DFT results

At the a learned potential, on slabs that it relaxed and DFT didn't level, Ru$_{2}$DyP$_{2}$ (No. 139) shows a mean surface energy of the equilibrium shape, from slabs that a learned potential relaxed and DFT didn't of 1.94 J/m², a share of the equilibrium shape on its main form of face, from slabs that a learned potential relaxed and DFT didn't of 29 %, a flatness of the equilibrium shape, from slabs that a learned potential relaxed and DFT didn't of 1.424, an elongation of the equilibrium shape, from slabs that a learned potential relaxed and DFT didn't of 1 and a sphericity of the equilibrium shape, from slabs that a learned potential relaxed and DFT didn't of 0.94.
According to a learned potential, on slabs that it relaxed and DFT didn't, In$_{7}$Cs$_{2}$Sb (No. 99) has a mean surface energy of the equilibrium shape, from slabs that a learned potential relaxed and DFT didn't of 0.53 J/m², a share of the equilibrium shape on its main form of face, from slabs that a learned potential relaxed and DFT didn't of 18 %, a flatness of the equilibrium shape, from slabs that a learned potential relaxed and DFT didn't of 1.13, an elongation of the equilibrium shape, from slabs that a learned potential relaxed and DFT didn't of 1 and a sphericity of the equilibrium shape, from slabs that a learned potential relaxed and DFT didn't of 0.97.
According to a learned potential, on slabs that it relaxed and DFT didn't, Sc$_{7}$NiBr$_{12}$ (No. 148) has a mean surface energy of the equilibrium shape, from slabs that a learned potential relaxed and DFT didn't of 0.32 J/m², a share of the equilibrium shape on its main form of face, from slabs that a learned potential relaxed and DFT didn't of 65 %, a flatness of the equilibrium shape, from slabs that a learned potential relaxed and DFT didn't of 1, an elongation of the equilibrium shape, from slabs that a learned potential relaxed and DFT didn't of 1.89 and a sphericity of the equilibrium shape, from slabs that a learned potential relaxed and DFT didn't of 0.865.
At the a learned potential, on slabs that it relaxed and DFT didn't level, tetragonal Zn$_{2}$BaAs$_{2}$ shows a mean surface energy of the equilibrium shape, from slabs that a learned potential relaxed and DFT didn't of 0.62 J/m², a share of the equilibrium shape on its main form of face, from slabs that a learned potential relaxed and DFT didn't of 85 %, a flatness of the equilibrium shape, from slabs that a learned potential relaxed and DFT didn't of 1.301, an elongation of the equilibrium shape, from slabs that a learned potential relaxed and DFT didn't of 1 and a sphericity of the equilibrium shape, from slabs that a learned potential relaxed and DFT didn't of 0.88.
According to a learned potential, on slabs that it relaxed and DFT didn't, GaNi$_{3}$Mn (No. 15) (face: (1 5 -1)) has a mean surface energy of the equilibrium shape, from slabs that a learned potential relaxed and DFT didn't of 2.06 J/m², a share of the equilibrium shape on its main form of face, from slabs that a learned potential relaxed and DFT didn't of 26 %, a flatness of the equilibrium shape, from slabs that a learned potential relaxed and DFT didn't of 1.01, an elongation of the equilibrium shape, from slabs that a learned potential relaxed and DFT didn't of 1.004, a sphericity of the equilibrium shape, from slabs that a learned potential relaxed and DFT didn't of 0.95 and a share of the equilibrium shape on {15−1}, from slabs that a learned potential relaxed and DFT didn't of 26 %.
According to a learned potential, on slabs that it relaxed and DFT didn't, TiAl3-type Pd$_{3}$V has a mean surface energy of the equilibrium shape, from slabs that a learned potential relaxed and DFT didn't of 2.36 J/m², a share of the equilibrium shape on its main form of face, from slabs that a learned potential relaxed and DFT didn't of 46.5 %, a flatness of the equilibrium shape, from slabs that a learned potential relaxed and DFT didn't of 1.02, an elongation of the equilibrium shape, from slabs that a learned potential relaxed and DFT didn't of 1 and a sphericity of the equilibrium shape, from slabs that a learned potential relaxed and DFT didn't of 0.96.
At the a learned potential, on slabs that it relaxed and DFT didn't level, ZrMg$_{6}$S$_{8}$ (No. 225) shows a mean surface energy of the equilibrium shape, from slabs that a learned potential relaxed and DFT didn't of 0.62 J/m², a share of the equilibrium shape on its main form of face, from slabs that a learned potential relaxed and DFT didn't of 97 %, a flatness of the equilibrium shape, from slabs that a learned potential relaxed and DFT didn't of 1, an elongation of the equilibrium shape, from slabs that a learned potential relaxed and DFT didn't of 1 and a sphericity of the equilibrium shape, from slabs that a learned potential relaxed and DFT didn't of 0.81.
At the a learned potential, on slabs that it relaxed and DFT didn't level, BiIn$_{2}$As (No. 122) (face: (0 0 1)) shows a mean surface energy of the equilibrium shape, from slabs that a learned potential relaxed and DFT didn't of 0.56 J/m², a share of the equilibrium shape on its main form of face, from slabs that a learned potential relaxed and DFT didn't of 56 %, a flatness of the equilibrium shape, from slabs that a learned potential relaxed and DFT didn't of 1.01, an elongation of the equilibrium shape, from slabs that a learned potential relaxed and DFT didn't of 1, a sphericity of the equilibrium shape, from slabs that a learned potential relaxed and DFT didn't of 0.93 and a share of the equilibrium shape on {001}, from slabs that a learned potential relaxed and DFT didn't of 3.1 %.
According to a learned potential, on slabs that it relaxed and DFT didn't, Sc6GeS3 (P21/m) has a mean surface energy of the equilibrium shape, from slabs that a learned potential relaxed and DFT didn't of 1.20 J/m², a share of the equilibrium shape on its main form of face, from slabs that a learned potential relaxed and DFT didn't of 18 %, a flatness of the equilibrium shape, from slabs that a learned potential relaxed and DFT didn't of 1.06, an elongation of the equilibrium shape, from slabs that a learned potential relaxed and DFT didn't of 1.02 and a sphericity of the equilibrium shape, from slabs that a learned potential relaxed and DFT didn't of 0.93.
According to a learned potential, on slabs that it relaxed and DFT didn't, spinel Mn$_{2}$CoO$_{4}$ has a mean surface energy of the equilibrium shape, from slabs that a learned potential relaxed and DFT didn't of 1.37 J/m², a share of the equilibrium shape on its main form of face, from slabs that a learned potential relaxed and DFT didn't of 49 %, a flatness of the equilibrium shape, from slabs that a learned potential relaxed and DFT didn't of 1.17, an elongation of the equilibrium shape, from slabs that a learned potential relaxed and DFT didn't of 1 and a sphericity of the equilibrium shape, from slabs that a learned potential relaxed and DFT didn't of 0.94.
At the a learned potential, on slabs that it relaxed and DFT didn't level, BaCrO4 (Pnma) shows a mean surface energy of the equilibrium shape, from slabs that a learned potential relaxed and DFT didn't of 0.49 J/m², a share of the equilibrium shape on its main form of face, from slabs that a learned potential relaxed and DFT didn't of 31 %, a flatness of the equilibrium shape, from slabs that a learned potential relaxed and DFT didn't of 1.05, an elongation of the equilibrium shape, from slabs that a learned potential relaxed and DFT didn't of 1.04 and a sphericity of the equilibrium shape, from slabs that a learned potential relaxed and DFT didn't of 0.914.
According to a learned potential, on slabs that it relaxed and DFT didn't, SmCeSi (No. 139) (face: (0 0 1)) has a mean surface energy of the equilibrium shape, from slabs that a learned potential relaxed and DFT didn't of 1.13 J/m², a share of the equilibrium shape on its main form of face, from slabs that a learned potential relaxed and DFT didn't of 21 %, a flatness of the equilibrium shape, from slabs that a learned potential relaxed and DFT didn't of 1, an elongation of the equilibrium shape, from slabs that a learned potential relaxed and DFT didn't of 1.01, a sphericity of the equilibrium shape, from slabs that a learned potential relaxed and DFT didn't of 0.96 and a share of the equilibrium shape on {001}, from slabs that a learned potential relaxed and DFT didn't of 21.2 %.
At the a learned potential, on slabs that it relaxed and DFT didn't level, SrSi$_{2}$O$_{5}$ (No. 2) shows a mean surface energy of the equilibrium shape, from slabs that a learned potential relaxed and DFT didn't of 0.98 J/m², a share of the equilibrium shape on its main form of face, from slabs that a learned potential relaxed and DFT didn't of 21 %, a flatness of the equilibrium shape, from slabs that a learned potential relaxed and DFT didn't of 1.19, an elongation of the equilibrium shape, from slabs that a learned potential relaxed and DFT didn't of 1.1 and a sphericity of the equilibrium shape, from slabs that a learned potential relaxed and DFT didn't of 0.898.
At the a learned potential, on slabs that it relaxed and DFT didn't level, MnSiO$_{3}$ (No. 15) shows a mean surface energy of the equilibrium shape, from slabs that a learned potential relaxed and DFT didn't of 1.08 J/m², a share of the equilibrium shape on its main form of face, from slabs that a learned potential relaxed and DFT didn't of 52 %, a flatness of the equilibrium shape, from slabs that a learned potential relaxed and DFT didn't of 1.16, an elongation of the equilibrium shape, from slabs that a learned potential relaxed and DFT didn't of 1.23 and a sphericity of the equilibrium shape, from slabs that a learned potential relaxed and DFT didn't of 0.89.
At the a learned potential, on slabs that it relaxed and DFT didn't level, InK$_{3}$Sb$_{2}$ (No. 72) shows a mean surface energy of the equilibrium shape, from slabs that a learned potential relaxed and DFT didn't of 0.30 J/m², a share of the equilibrium shape on its main form of face, from slabs that a learned potential relaxed and DFT didn't of 49 %, a flatness of the equilibrium shape, from slabs that a learned potential relaxed and DFT didn't of 1.413, an elongation of the equilibrium shape, from slabs that a learned potential relaxed and DFT didn't of 1.04 and a sphericity of the equilibrium shape, from slabs that a learned potential relaxed and DFT didn't of 0.91.
According to a learned potential, on slabs that it relaxed and DFT didn't, InPt$_{2}$Ca$_{2}$ (No. 15) has a mean surface energy of the equilibrium shape, from slabs that a learned potential relaxed and DFT didn't of 1.20 J/m², a share of the equilibrium shape on its main form of face, from slabs that a learned potential relaxed and DFT didn't of 15 %, a flatness of the equilibrium shape, from slabs that a learned potential relaxed and DFT didn't of 1.02, an elongation of the equilibrium shape, from slabs that a learned potential relaxed and DFT didn't of 1.1 and a sphericity of the equilibrium shape, from slabs that a learned potential relaxed and DFT didn't of 0.97.
According to a learned potential, on slabs that it relaxed and DFT didn't, inverse trirutile WCr$_{2}$O$_{6}$ (face: (0 0 1)) has a mean surface energy of the equilibrium shape, from slabs that a learned potential relaxed and DFT didn't of 1.65 J/m², a share of the equilibrium shape on its main form of face, from slabs that a learned potential relaxed and DFT didn't of 37 %, a flatness of the equilibrium shape, from slabs that a learned potential relaxed and DFT didn't of 1, an elongation of the equilibrium shape, from slabs that a learned potential relaxed and DFT didn't of 1.27, a sphericity of the equilibrium shape, from slabs that a learned potential relaxed and DFT didn't of 0.94 and a share of the equilibrium shape on {001}, from slabs that a learned potential relaxed and DFT didn't of 5 %.
According to a learned potential, on slabs that it relaxed and DFT didn't, PbBaO$_{2}$ (No. 15) has a mean surface energy of the equilibrium shape, from slabs that a learned potential relaxed and DFT didn't of 0.45 J/m², a share of the equilibrium shape on its main form of face, from slabs that a learned potential relaxed and DFT didn't of 30 %, a flatness of the equilibrium shape, from slabs that a learned potential relaxed and DFT didn't of 1.2, an elongation of the equilibrium shape, from slabs that a learned potential relaxed and DFT didn't of 1.17 and a sphericity of the equilibrium shape, from slabs that a learned potential relaxed and DFT didn't of 0.899.
At the a learned potential, on slabs that it relaxed and DFT didn't level, Zn$_{3}$MgS$_{4}$ (No. 215) (face: (1 1 1)) shows a mean surface energy of the equilibrium shape, from slabs that a learned potential relaxed and DFT didn't of 0.68 J/m², a share of the equilibrium shape on its main form of face, from slabs that a learned potential relaxed and DFT didn't of 97 %, a flatness of the equilibrium shape, from slabs that a learned potential relaxed and DFT didn't of 1, an elongation of the equilibrium shape, from slabs that a learned potential relaxed and DFT didn't of 1, a sphericity of the equilibrium shape, from slabs that a learned potential relaxed and DFT didn't of 0.913 and a share of the equilibrium shape on {111}, from slabs that a learned potential relaxed and DFT didn't of 0.00 %.
At the a learned potential, on slabs that it relaxed and DFT didn't level, Zr2TiN (Immm) shows a mean surface energy of the equilibrium shape, from slabs that a learned potential relaxed and DFT didn't of 2.25 J/m², a share of the equilibrium shape on its main form of face, from slabs that a learned potential relaxed and DFT didn't of 34 %, a flatness of the equilibrium shape, from slabs that a learned potential relaxed and DFT didn't of 1.09, an elongation of the equilibrium shape, from slabs that a learned potential relaxed and DFT didn't of 1.03 and a sphericity of the equilibrium shape, from slabs that a learned potential relaxed and DFT didn't of 0.93.
At the a learned potential, on slabs that it relaxed and DFT didn't level, Sn$_{3}$Ga$_{2}$Ca$_{3}$O$_{12}$ (No. 142) shows a mean surface energy of the equilibrium shape, from slabs that a learned potential relaxed and DFT didn't of 1.65 J/m², a share of the equilibrium shape on its main form of face, from slabs that a learned potential relaxed and DFT didn't of 28 %, a flatness of the equilibrium shape, from slabs that a learned potential relaxed and DFT didn't of 1, an elongation of the equilibrium shape, from slabs that a learned potential relaxed and DFT didn't of 1.037 and a sphericity of the equilibrium shape, from slabs that a learned potential relaxed and DFT didn't of 0.96.
At the a learned potential, on slabs that it relaxed and DFT didn't level, Ti2VO5 (C2/c) shows a mean surface energy of the equilibrium shape, from slabs that a learned potential relaxed and DFT didn't of 1.57 J/m², a share of the equilibrium shape on its main form of face, from slabs that a learned potential relaxed and DFT didn't of 17 %, a flatness of the equilibrium shape, from slabs that a learned potential relaxed and DFT didn't of 1.069, an elongation of the equilibrium shape, from slabs that a learned potential relaxed and DFT didn't of 1.06 and a sphericity of the equilibrium shape, from slabs that a learned potential relaxed and DFT didn't of 0.95.
At the a learned potential, on slabs that it relaxed and DFT didn't level, Ni21Sn2B6 (Fm-3m) (face: (1 0 0)) shows a mean surface energy of the equilibrium shape, from slabs that a learned potential relaxed and DFT didn't of 2.55 J/m², a share of the equilibrium shape on its main form of face, from slabs that a learned potential relaxed and DFT didn't of 33 %, a flatness of the equilibrium shape, from slabs that a learned potential relaxed and DFT didn't of 1, an elongation of the equilibrium shape, from slabs that a learned potential relaxed and DFT didn't of 1, a sphericity of the equilibrium shape, from slabs that a learned potential relaxed and DFT didn't of 0.98 and a share of the equilibrium shape on {100}, from slabs that a learned potential relaxed and DFT didn't of 10 %.
At the a learned potential, on slabs that it relaxed and DFT didn't level, W$_{3}$B$_{2}$ (No. 65) (face: (0 2 1)) shows a mean surface energy of the equilibrium shape, from slabs that a learned potential relaxed and DFT didn't of 3.35 J/m², a share of the equilibrium shape on its main form of face, from slabs that a learned potential relaxed and DFT didn't of 46.9 %, a flatness of the equilibrium shape, from slabs that a learned potential relaxed and DFT didn't of 1.03, an elongation of the equilibrium shape, from slabs that a learned potential relaxed and DFT didn't of 1.01, a sphericity of the equilibrium shape, from slabs that a learned potential relaxed and DFT didn't of 0.94 and a share of the equilibrium shape on {021}, from slabs that a learned potential relaxed and DFT didn't of 1 %.
According to a learned potential, on slabs that it relaxed and DFT didn't, orthorhombic CoMnSi has a mean surface energy of the equilibrium shape, from slabs that a learned potential relaxed and DFT didn't of 2.30 J/m², a share of the equilibrium shape on its main form of face, from slabs that a learned potential relaxed and DFT didn't of 29 %, a flatness of the equilibrium shape, from slabs that a learned potential relaxed and DFT didn't of 1.05, an elongation of the equilibrium shape, from slabs that a learned potential relaxed and DFT didn't of 1.077 and a sphericity of the equilibrium shape, from slabs that a learned potential relaxed and DFT didn't of 0.97.
At the a learned potential, on slabs that it relaxed and DFT didn't level, Pt$_{2}$LaCa (No. 38) shows a mean surface energy of the equilibrium shape, from slabs that a learned potential relaxed and DFT didn't of 1.067 J/m², a share of the equilibrium shape on its main form of face, from slabs that a learned potential relaxed and DFT didn't of 56 %, a flatness of the equilibrium shape, from slabs that a learned potential relaxed and DFT didn't of 1.06, an elongation of the equilibrium shape, from slabs that a learned potential relaxed and DFT didn't of 1.06 and a sphericity of the equilibrium shape, from slabs that a learned potential relaxed and DFT didn't of 0.90.
At the a learned potential, on slabs that it relaxed and DFT didn't level, Ta$_{2}$SrKO$_{6}$ (No. 123) shows a mean surface energy of the equilibrium shape, from slabs that a learned potential relaxed and DFT didn't of 1.459 J/m², a share of the equilibrium shape on its main form of face, from slabs that a learned potential relaxed and DFT didn't of 38 %, a flatness of the equilibrium shape, from slabs that a learned potential relaxed and DFT didn't of 1, an elongation of the equilibrium shape, from slabs that a learned potential relaxed and DFT didn't of 1.06 and a sphericity of the equilibrium shape, from slabs that a learned potential relaxed and DFT didn't of 0.93.
According to a learned potential, on slabs that it relaxed and DFT didn't, Ti2Zn2In (Cmmm) (face: (0 1 0)) has a mean surface energy of the equilibrium shape, from slabs that a learned potential relaxed and DFT didn't of 1.70 J/m², a share of the equilibrium shape on its main form of face, from slabs that a learned potential relaxed and DFT didn't of 36 %, a flatness of the equilibrium shape, from slabs that a learned potential relaxed and DFT didn't of 1.053, an elongation of the equilibrium shape, from slabs that a learned potential relaxed and DFT didn't of 1.07, a sphericity of the equilibrium shape, from slabs that a learned potential relaxed and DFT didn't of 0.95 and a share of the equilibrium shape on {010}, from slabs that a learned potential relaxed and DFT didn't of 3 %.
According to a learned potential, on slabs that it relaxed and DFT didn't, hexagonal Sn$_{5}$Ti$_{6}$ has a mean surface energy of the equilibrium shape, from slabs that a learned potential relaxed and DFT didn't of 1.59 J/m², a share of the equilibrium shape on its main form of face, from slabs that a learned potential relaxed and DFT didn't of 54 %, a flatness of the equilibrium shape, from slabs that a learned potential relaxed and DFT didn't of 1.106, an elongation of the equilibrium shape, from slabs that a learned potential relaxed and DFT didn't of 1 and a sphericity of the equilibrium shape, from slabs that a learned potential relaxed and DFT didn't of 0.95.
At the a learned potential, on slabs that it relaxed and DFT didn't level, ZrNa$_{4}$S$_{4}$ (No. 137) (face: (0 0 1)) shows a mean surface energy of the equilibrium shape, from slabs that a learned potential relaxed and DFT didn't of 0.33 J/m², a share of the equilibrium shape on its main form of face, from slabs that a learned potential relaxed and DFT didn't of 71 %, a flatness of the equilibrium shape, from slabs that a learned potential relaxed and DFT didn't of 1, an elongation of the equilibrium shape, from slabs that a learned potential relaxed and DFT didn't of 1.75, a sphericity of the equilibrium shape, from slabs that a learned potential relaxed and DFT didn't of 0.83 and a share of the equilibrium shape on {001}, from slabs that a learned potential relaxed and DFT didn't of 0.00 %.
According to a learned potential, on slabs that it relaxed and DFT didn't, wolframite-type WZnO$_{4}$ has a mean surface energy of the equilibrium shape, from slabs that a learned potential relaxed and DFT didn't of 0.83 J/m², a share of the equilibrium shape on its main form of face, from slabs that a learned potential relaxed and DFT didn't of 28 %, a flatness of the equilibrium shape, from slabs that a learned potential relaxed and DFT didn't of 1.59, an elongation of the equilibrium shape, from slabs that a learned potential relaxed and DFT didn't of 1.09 and a sphericity of the equilibrium shape, from slabs that a learned potential relaxed and DFT didn't of 0.90.
At the a learned potential, on slabs that it relaxed and DFT didn't level, AlAuSc (No. 190) shows a mean surface energy of the equilibrium shape, from slabs that a learned potential relaxed and DFT didn't of 1.78 J/m², a share of the equilibrium shape on its main form of face, from slabs that a learned potential relaxed and DFT didn't of 44 %, a flatness of the equilibrium shape, from slabs that a learned potential relaxed and DFT didn't of 1.132, an elongation of the equilibrium shape, from slabs that a learned potential relaxed and DFT didn't of 1 and a sphericity of the equilibrium shape, from slabs that a learned potential relaxed and DFT didn't of 0.97.